compound; case; method; remark; number of delocalized host-band carriers per dopant atom
substitutionally Re-doped HfS2 (P-3m1, 4.17% of Hf sites, 6.2×10²⁰ cm⁻³); bulk layered structure, periodically repeated neutral impurities, r2SCAN+rVV10 lattice of the pure host, spin-orbit coupling not included; r2SCAN on r2SCAN+rVV10 geometries; "not checked against measurements; one dopant per cell can't show mixed charge states"; 0.00